Simulation summary

According to harmonic transition-state theory on r2SCAN+rVV10//rev-vdW-DF2, *Ru(CO)₅ decomposition to *Ru(CO)₄ + *CO over the Al-terminated (100) facet of RuAl already covered by 16.1 H adatoms per nm² (surface cell area 1.61 nm²) (remark: the same calculation in rev-vdW-DF2 missed its lab check on clean surfaces' barriers; may be too fast, as any rise to the separated fragments isn't counted) has a log10 k_fwd (s⁻¹) at 200 °C of 1.7, a log10 k_fwd (s⁻¹) at 300 °C of 4.0 and a log10 k_fwd (s⁻¹) at 400 °C of 5.7.

At the PBEsol on HSE06 geometries level, the Cl_O–Ta_Zr center in monoclinic zirconium(IV) oxide (charge 0, spin 1, on the O site with 3 Zr at a mean 2.09 Å, about C1 symmetry, nucleus: O with 3 Zr at 2.14 to 2.29 Å and 1 Ta at 2.22 Å, 2.22 Å from the atom with the most spin) shows a ¹⁷O Fermi contact term of 1.12 MHz, an anisotropic ¹⁷O hyperfine coupling constant b (A∥ = a + 2b) of 1.67 MHz, a ¹⁷O C_Q of -1.82 MHz and an atomic spin population (Voronoi partitioning) of 0.064 electrons.

At the harmonic transition-state theory on RPBE//rev-vdW-DF2 level, the reaction TiCpCl3* → Ti(cyclo[CCHCHCHCH])Cl3* + H* on Si/Ti-terminated C54-TiSi2(131) (axes a < b < c) (remark: the barrier may be too low, as DFT didn't follow the whole path; a much lower path may exist; it probably has a faster way to split) shows a log10 k_fwd (s⁻¹) at 200 °C of -1.3, a log10 k_fwd (s⁻¹) at 300 °C of 1.1, a log10 k_fwd (s⁻¹) at 400 °C of 2.7 and a log10 of the reaction probability per gas-surface collision at 300 °C of -9.4.

According to r2SCAN+rVV10//rev-vdW-DF2, Si₂Cl₆ on Si-terminated CoSi₂(111) with a preadsorbed CO density of 3.6 × 10¹⁴ cm⁻² (surface cell area 1.12 nm²) (remark: the same calculation in rev-vdW-DF2 missed its lab check on clean surfaces) has an energy of adsorption (negative = exothermic) of -0.64 eV and a change in adsorption energy relative to the clean surface (positive = weaker binding) of -0.13 eV.

At the hybrid DFT (HSE06) level, N on Si's site next to S on Si's site in diamond cubic Si in Fd-3m (net spin 0 μB at charge +1 and 1 μB at charge 0) (remark: depends on the cell's size) shows an ε(1+/0) − E_v of 1.07 eV and an E_c − ε(1+/0) of 0.07 eV.

At the G0W0@ωB97X-D3(BJ)//ωB97X-D3(BJ) level, gaseous CuCp(CO) (name: carbonyl(cyclopentadienyl)copper) (remark: not checked against measurements) shows a negative of the energy of occupied level 7 relative to vacuum, counted from the highest, degenerate levels grouped of 13.6 eV, a negative of the energy of occupied level 8 relative to vacuum, counted from the highest, degenerate levels grouped of 16.3 eV, a negative of the energy of occupied level 9 relative to vacuum, counted from the highest, degenerate levels grouped of 16.7 eV, a negative of the energy of occupied level 10 relative to vacuum, counted from the highest, degenerate levels grouped of 17.3 eV, a negative of the energy of occupied level 11 relative to vacuum, counted from the highest, degenerate levels grouped of 17.7 eV and a negative of the energy of occupied level 12 relative to vacuum, counted from the highest, degenerate levels grouped of 19.7 eV.

At the PBE0-D3(BJ)//ωB97X-D3(BJ) level, the reactant complex of the gas-phase silylation MoCl4 + Si2Cl6 → Mo(SiCl3)Cl3 + SiCl4 (triplet) (remark: not checked against measurements) shows an enthalpy relative to the separated reactants at 298 K of -10.9 kJ mol⁻¹.

At the hybrid DFT (HSE06) level, Liᵢ in hafnium zirconate (HfZrO₄) in P2₁, #4 (atomically ordered alloy, each species in equilibrium with its pure elemental phase) (remark: a lower state may be missing; not checked against measurements) shows a defect formation enthalpy with the Fermi energy at midgap of -0.55 eV, a most stable charge state with the Fermi level at midgap of 1 e, a defect formation energy at the valence band maximum (q = +1) of -3.42 eV and a defect formation energy at the valence band maximum (q = 0) of 1.69 eV.

At the DFT-PBEsol level, a 3-atom Pd cluster on bare β-Si₃N₄(0001) (lowest total energy among the structures sampled, no cluster-surface reaction) (remark: the same calculation in r2SCAN+rVV10 missed its lab check; the surface is metastable, as it has a lower form) shows an energy released per atom when isolated adatoms aggregate into the cluster (positive if exothermic) of -0.09 eV, an E_(N−1) + E_1 − E_N (adsorbed clusters and isolated adatom) of -0.16 eV, an energy per metal atom referenced to the bulk phase of the metal of 0.01 eV and a per-atom atomization energy of the supported cluster, to free atoms and the bare surface of 4.43 eV.

At the HSE06 on r2SCAN+rVV10 geometries level, the P21/c monoclinic phase of Hf₀.₂₅Zr₀.₇₅O₂ with Ba dopants at 3.12% of cation sites and charge-neutralizing O vacancies at 1.56% of sites (cell and ions relaxed to zero stress, single Zr₂₄Hf₇BaO₆₃ SQS cell) (remark: not checked against measurements) shows a calculated E_gap (counting any defect levels) of 5.30 eV.

At the r2SCAN+rVV10 on rev-vdW-DF2 geometries level, an ordered monolayer of the thiol C6H5F9S (R-SH → RS* + ½ H2, R = 1H,1H,2H,2H-perfluorohexyl) on bare Ir(111) (2.62 molecules per nm², 1 per cell) (remark: this kind of calculation missed its lab check; such changes were mostly too negative) shows an overlayer-induced change in work function ΔW of -0.51 eV.

According to r2SCAN + harmonic transition-state theory, a regular Si-N bond near the interface of nitrided SiO2 on Si0.75Ge0.25(110) strained to Si (0.2 Å into the amorphous SiO2 from interface 1, total charge 0, reaction: Si-N + H2 → Si-H + H-N) (remark: one path at one site in one model; may include a change elsewhere in the stack; only H's modes are counted; no tunnelling; not checked against measurements) has a factor by which the forward reaction is faster with hydrogen than with deuterium at 125 °C of 2.0, a factor by which the forward reaction is faster with hydrogen than with deuterium at 400 °C of 1.9, a deuterium kinetic isotope effect (k_H/k_D) for the backward reaction at 125 °C of 3.5 and a deuterium kinetic isotope effect (k_H/k_D) for the backward reaction at 400 °C of 2.3.

According to HSE06 ΔSCF, an O atom (bonded to 4 Al at 1.87 to 2.20 Å; 4.7 Å from the defect's centre; 4.0 Å into the amorphous Al2O3 from the interface at the C face (000-1) of 4H-SiC) at an O vacancy (charge +2; 1.8 Å into the amorphous Al2O3 from the interface at the C face (000-1) of 4H-SiC) in a stack of Al₂O₃/4H-SiC(0001) (remark: atoms' shifts narrowly missed their lab check; one small model of the interface; includes a wider rearrangement of the stack; atoms move off their sites) has a XPS binding-energy shift of O 1s from the same atom's defect-free value of 1.83 eV.

At the HSE06 on r2SCAN+rVV10 geometries level, a bilayer of GaSe-type GaInTe2 (Te-In-Ga-Te from the bottom) on GaSe-type GaInTe2 (Te-Ga-In-Te from the bottom) in AbbA BccB stacking (bottom-up stacking notation, uppercase anions) (remark: not checked against measurements) shows a calculated E_gap of 1.62 eV.

At the PBEsol on HSE06 geometries level, the Al_Ga–Ca_Ga center in monoclinic gallium sesquioxide (charge +1, spin 1, on the Ga site with 6 O at a mean 2.00 Å and the Ga site with 6 O at a mean 2.00 Å, about C1 symmetry, nucleus: Ga with 4 O at 1.80 to 1.92 Å, 3.86 Å from the atom with the most spin) (remark: the isotropic part lacks core polarization) shows an A_iso(⁶⁹Ga) of -28.3 MHz and a dipolar hyperfine coupling T(⁶⁹Ga) (A∥ = A_iso + 2T) of 0.82 MHz.

According to rev-vdW-DF2, a CN adlayer on the Al/Cu-terminated (101) surface of θ-CuAl₂ (surface cell area 1.41 nm²) (remark: the surface itself rearranges; at best metastable in rev-vdW-DF2) has a surface work function at 5.7 adsorbates/nm² of 5.31 eV and a mean Bader partial charge summed over each adsorbate, at 5.7 adsorbates per square nanometer of -0.98 e.

According to r2SCAN+rVV10, an Al atom (bonded to 2 C and Cl, and to Ge of the surface) of intact adsorbed AlMe2Cl on clean Ge(100)-p(2×2) surface with asymmetric dimers (coverage = 0.78/nm2) (remark: at best metastable, as a reacted form is lower) has a shortest Al–C bond length of 1.95 Å, a distance from Al to its farthest bonded C neighbor of 1.96 Å, an Al–Cl bond length of 2.37 Å, an Al–Ge bond length to the surface of 2.56 Å and a vertical position with respect to the top non-H surface atom prior to adsorption of 1.9 Å.

At the r2SCAN-D4/SMD//B3LYP-D4 level, aqueous-phase scission of the silicon–oxygen bond in Si(OH)F₂-OSiH₃ (a molecular model for SiO₂) by the F⁻ ion (4 added explicit waters, c(etchant) = 1 mol/L, along the associative path) (remark: this method missed its lab check; the change with temperature is unreliable) shows a log10 of the pseudo-first-order Eyring rate constant per bond in s⁻¹ at 80 °C and 1 mol/L etchant of 4.7.

At the HSE06 on r2SCAN geometries level, a Zn atom (bonded to 4 O; 3.43 Å from the defect) at an O vacancy (charge 0; the missing O was bonded to 1 In, 1 Ga and 1 Zn; nearest metals Ga at 1.6 Å, In at 1.6 Å, Zn at 2.0 Å, In at 3.3 Å and Zn at 3.4 Å) in amorphous oxide with a metal composition of In:Ga:Zn = 2:1:2 (remark: such values missed their lab check; a learned potential made the glass; the sign means little, as η is near 1) shows a ⁶⁷Zn NQCC (C_Q) of -20.0 MHz.

At the hybrid DFT (HSE06) level, the Zn_Cu–V_O center in cuprite red copper oxide (ground-state configuration in each charge state) (remark: the supercell may bias an open shell's anisotropy; not checked against measurements) shows a (+1/0) charge transition level above the VBM at -1.5% hydrostatic volume change of 1.398 eV, a (+1/0) charge transition level above the VBM at +1.5% hydrostatic volume change of 1.354 eV, a defect level (+1/0) above E_v with -2% biaxial strain in the (001) plane, in the energetically preferred orientation of 1.326 eV, a defect level (+1/0) above E_v with +2% biaxial strain in the (001) plane, in the energetically preferred orientation of 1.270 eV, a defect level E(+1/0) − E_v in the most stable orientation, uniaxially stressed along [110] to -1% strain of 1.351 eV and a defect level E(+1/0) − E_v in the most stable orientation, uniaxially stressed along [110] to +1% strain of 1.352 eV.

According to r2SCAN+rVV10, the reaction Sn-O + NH3 → Sn-NH2 + H-O of one molecule with one Sn-O bond in amorphous-phase ZnSnO₃ (initial state, molecule next to a typical 2.03 Å bond, attacked Sn [6 O], leaving O [1 Zn, 2 Sn, 106° and 128° to the bond]) (remark: a learned potential made the glass; other bonds change too) has an attacked-Sn Bader charge of 2.52 e, a Bader charge on the leaving O atom of -1.28 e, a q_Bader(N of the molecule) of -1.37 e and a Bader charge of the transferred hydrogen of 0.47 e.

At the HSE06 on r2SCAN geometries level, crystalline Si₃Ge (P-4m2) with 7.5×10²⁰ cm⁻³ of Tl impurities at 2.08% Si-site occupancy (chemically ordered alloy, neutral supercell dopants, site coordinated by 2 Si + 2 Ge, host r2SCAN lattice constants, mm2 site symmetry, SOC neglected) (remark: not checked against measurements; another form is close in energy, and other methods may prefer it) shows a conduction valley energy at k = 0.33·Z (from Γ) relative to the CBM in the undoped host of 0.179 eV and a doped-minus-undoped energy of the conduction valley at 0.33 of the way from Γ to Z relative to the conduction band edge of 0.002 eV.

At the rev-vdW-DF2 level, the elementary step RhH(CO)₄* → RhH(CO)₃* + CO* on Rh(111) at an H precoverage of 9.9 nm⁻² (surface cell area 1.01 nm²) (remark: this method missed its lab check on clean surfaces' barriers; the clean surface was searched harder than the layer) shows a transition-state destabilization relative to the clean surface, both energies referenced to the gas (positive = less stable) of 0.02 eV.

At the DFT (r2SCAN) level, heavily chlorine-doped GaN (P63mc, 2.78% of the nitrogen replaced, 1.2×10²¹ dopant atoms/cm³) (without spin-orbit coupling, periodic arrangement of neutral dopant atoms, undoped bulk r2SCAN cell dimensions) (remark: the same calculation in HSE06 missed its lab check) shows a m*_opt ∥ c (undoped host, rigid bands, same n) of 0.562 m₀ and a rigid-band optical mass m*_opt perpendicular to c of the undoped crystal at matched electron density of 0.630 m₀.